Simulation summary

Compound, Symmetry, System, Functional, Result
RaAg2SiSe4, I222, -, r2SCAN+rVV10, modulus of rigidity 15 GPa; modulus of elasticity in tension 41 GPa
intermetallic TiPt7, I4/mmm, -, r2SCAN, formation energy per atom -0.51 eV per atom
epsilon-Fe2N-type V2C, -, -, r2SCAN, net magnetization 0.00 Bohr magnetons per atom
ordered Zn7In0.5Ga1.5O10, P2_1/m, -, r2SCAN, net magnetization 0.00 Bohr magnetons per atom
calcium gadolinium lutetium oxide (CaGdLuO4), Pnma, -, "PBEsol, at the ground state's structure", predicted Ce³⁺ 5d level position below the host CBM 0.39 eV
Sc4Pt7Si2, Pbam, -, r2SCAN, net magnetization 0.00 Bohr magnetons per atom
rhombohedral NdAlO3, -, (12-32) face, r2SCAN, surface formation energy 1.66 J/m2
strontium zirconium nitride (Sr2Zr5N8), Cm, He_i center, r2SCAN, He-induced change in net cell magnetic moment (one atom added) 0.00 μ_B
C32H34BO4N, P1, (10-1) surface, r2SCAN+D4, surface formation energy 0.10 J/m2
scandium zirconium germanide (Sc2ZrGe3), Cmcm, -, r2SCAN, crystal density 5.82 g/cm³; decomposition energy ΔEd (compound minus competing phases) 2 meV atom⁻¹; cohesive energy (E_coh) 5.12 eV per atom; D(EF) 0.41 per eV per atom
MgHf4Nb6Sn4C8, P2/m, -, r2SCAN, formation energy per atom -0.61 eV per atom
La2SbN, P2_1/m, -, r2SCAN, net magnetization 0.00 Bohr magnetons per atom
magnesium nickel silicide (MgNi2Si2), P-3m1, -, HSE06, formation energy per atom -0.43 eV per atom
2H-TaS2, -, -, HSE06, theoretical band gap Eg 0.00 eV
cesium scandium nitride (CsSc16N16), Cmmm, -, r2SCAN, elongation of the equilibrium crystal habit 1.01; flatness of the equilibrium crystal shape 11.33; dominant facet family's share of the equilibrium crystal shape (ECS) area 85 %; surface energy weighted by Wulff facet area fractions 0.26 J/m2; degree of sphericity of the equilibrium crystal habit 0.41
sodium bismuth titanium oxide (NaBiTiO4), P2/c, -, HSE06, theoretical minimum direct energy gap 3.61 eV
TlBO2, R-3c, -, r2SCAN, crystal density 6.55 g/cm³; decomposition energy ΔEd (compound minus competing phases) 41 meV atom⁻¹; cohesive energy (E_coh) 5.42 eV per atom
Na12Li3CuMg4Mo12O48, R-3, -, r2SCAN, crystal density 3.83 g/cm³; decomposition energy ΔEd (compound minus competing phases) 15 meV atom⁻¹; cohesive energy (E_coh) 5.17 eV per atom
calcium lead sulfide (CaPb2S3), Immm, -, r2SCAN+rVV10, modulus of rigidity 34 GPa; modulus of elasticity in tension 85 GPa
Li4BaSrCaSi2N6, C2, -, r2SCAN, formation energy per atom -1.07 eV per atom
Bi6TiF22, P-1, -, r2SCAN, formation energy per atom -2.76 eV per atom
lithium lutetium copper selenide (LiLu2CuSe4), P2_1/c, -, r2SCAN, shallow-donor binding energy in the hydrogenic effective-mass approximation 98.6 meV; orbit radius of a donor electron in the hydrogenic model 5.1 Å; hydrogenic acceptor level depth EA − EV 58.5 meV; orbit radius of an acceptor-bound hole in the hydrogenic model 8.7 Å; ε_static (point-charge screening) 14.2
Rb2LiCuMg2Te4, C222, -, r2SCAN+rVV10, V/N 30.4 Å³ per atom
intermetallic Mg5InBi4, P-3m1, (01-12) face, r2SCAN+rVV10, work function φ 3.85 eV
pyrochlore Y2Ti2O7, Fd-3m, -, "the study of doping limits (r2SCAN, against HSE06's band edges)", "n-type doping limit (E_CBM − EF) 0.43 eV; Fermi-level limit for hole doping, measured upward from the top of the valence band 1.56 eV"
LiZnGe3N5, P2_1, -, r2SCAN, V/N 11.2 Å³ per atom
Ba4CuZn3Si19, R3c, (12-32) surface, r2SCAN, surface formation energy 0.91 J/m2
ScHBr2, P6_3/mmc, -, r2SCAN, formation energy per atom -1.51 eV per atom
intermetallic Gd2Pt, Pnma, H_i center, r2SCAN, interstitial hydrogen binding energy 0.60 eV; lattice volume expansion due to a single hydrogen interstitial 2.4 Å3; H-induced change in net cell magnetic moment (one atom added) -0.35 μ_B
yttrium hafnium nitride (Y10HfN12), I4mm, -, r2SCAN, crystal density 6.09 g/cm³; decomposition energy ΔEd (compound minus competing phases) 48 meV atom⁻¹
barium palladium gallium oxide (Ba2PdGaO2), P4/nmm, -, r2SCAN, modulus of rigidity 37 GPa; modulus of elasticity in tension 97 GPa
intermetallic Sc4Rh3Sn, R-3m, -, r2SCAN, crystal density 6.97 g/cm³; decomposition energy ΔEd (compound minus competing phases) 89 meV atom⁻¹; cohesive energy (E_coh) 5.36 eV per atom; D(EF) 0.47 per eV per atom